formula & space group & case & theory & result \\
\hline
uzonite (As$_{4}$S$_{5}$) & - & interstitial F & the study of a defect (r2SCAN+rVV10, against HSE06's band edges) & defect formation energy at mid-gap under the most favorable growth conditions 0.98 eV; formation energy of the interstitial with the Fermi level at midgap, referenced to the pure element -2.04 eV \\
Ag2 Ge1 Hg1 S1 Te3 & #8 & interstitial Cu & the study of a defect (r2SCAN+rVV10, against HSE06's band edges) & defect formation energy at mid-gap under the most favorable growth conditions 0.90 eV; formation energy of the interstitial with the Fermi level at midgap, referenced to the pure element 0.53 eV \\
Bi1 O3 Y1 & #161 & interstitial F & the study of a defect (r2SCAN, against HSE06's band edges) & defect formation energy at mid-gap under the most favorable growth conditions 0.72 eV; formation energy of the interstitial with the Fermi level at midgap, referenced to the pure element -2.78 eV \\
Be2 Cd1 Se3 & #43 & C incorporated on the Se sublattice & the study of a defect (r2SCAN, against HSE06's band edges) & defect formation energy at mid-gap under the most favorable growth conditions 3.08 eV; formation energy of the defect on its preferred site (Fermi level at midgap, most favourable chemical potentials) 3.08 eV \\
defect chalcopyrite HgIn$_{2}$Te$_{4}$ & - & Be incorporated on the In sublattice & the study of a defect (r2SCAN+rVV10, against HSE06's band edges) & defect formation energy at mid-gap under the most favorable growth conditions 0.42 eV \\
Se5 Sn1 & #12 & interstitial F & the study of a defect (r2SCAN+rVV10, against HSE06's band edges) & defect formation energy at mid-gap under the most favorable growth conditions 0.68 eV; formation energy of the interstitial with the Fermi level at midgap, referenced to the pure element -2.42 eV \\
Al1 As1 Ga1 Sb1 & #160 & interstitial Ag & the study of a defect (r2SCAN, against HSE06's band edges) & defect formation energy at mid-gap under the most favorable growth conditions 1.18 eV; formation energy of the interstitial with the Fermi level at midgap, referenced to the pure element 1.18 eV \\
calcite-type InBO$_{3}$ & #167 & Ag incorporated on the In sublattice & the study of a defect (r2SCAN, against HSE06's band edges) & defect formation energy at mid-gap under the most favorable growth conditions 2.08 eV \\
As4 Cd2 Ge1 Sn1 & #82 & interstitial Mg & the study of a defect (r2SCAN+rVV10, against HSE06's band edges) & defect formation energy at mid-gap under the most favorable growth conditions 1.01 eV; formation energy of the interstitial with the Fermi level at midgap, referenced to the pure element -0.15 eV \\
RuO4 & P-43n & W on Ru's site & the study of a defect (r2SCAN+rVV10, against HSE06's band edges) & defect formation energy at mid-gap under the most favorable growth conditions 2.49 eV \\
Bi1 Sb1 Te3 & #160 & interstitial O & the study of a defect (r2SCAN+rVV10, against HSE06's band edges) & defect formation energy at mid-gap under the most favorable growth conditions 1.18 eV; formation energy of the interstitial with the Fermi level at midgap, referenced to the pure element -1.02 eV \\
stannite-type Cu$_{2}$CdSnTe$_{4}$ & - & interstitial Mg & the study of a defect (r2SCAN+rVV10, against HSE06's band edges) & defect formation energy at mid-gap under the most favorable growth conditions 1.91 eV; formation energy of the interstitial with the Fermi level at midgap, referenced to the pure element 0.08 eV \\